DFT results

1. Ti3Nb2W2N7 in P3m1, Hf_W defect (site 2 of 2), 25% Hf: r²SCAN a 2.908 Å, cell length c 19.64 Å, mean dopant–neighbour distance over the 6 closest atoms 2.248 Å, volumetric strain based on volume per atom 1.191 %
2. Al5As3Sb2 in Cm, Sn_Sb defect (site 1 of 2), 1 in 6: r²SCAN a 13.82 Å, b 4.101 Å, cell length c 10.26 Å, mean dopant–neighbour distance over the 4 closest atoms 2.638 Å, volumetric strain based on volume per atom 0.047 %
3. GaAl7P3As5 in Pm: r²SCAN a 9.694 Å, b 3.961 Å, cell length c 9.698 Å
4. Ta2CN in Cmc2_1: r²SCAN a 5.733 Å, b 5.975 Å, cell length c 5.182 Å
5. InAlSe2 in R3m: GGA-PBEsol a 3.713 Å, cell length c 22.68 Å, mass density 5.513 g/cm^3, average nearest-neighbour interatomic distance 2.721 Å, smallest interatomic separation 2.561 Å
6. MoN in P31c: GGA-PBEsol a 5.684 Å, cell length c 5.620 Å
7. KLiO in Cmce: HSE a 8.701 Å, b 6.358 Å, cell length c 6.391 Å, mass density 2.331 g/cm^3, average nearest-neighbour interatomic distance 2.175 Å, smallest interatomic separation 1.861 Å
8. calcium difluoride in Fm-3m, O_F defect, 12.5% O: r²SCAN a 5.457 Å, mean dopant–neighbour distance over the 4 closest atoms 2.382 Å, volumetric strain based on volume per atom 0.990 %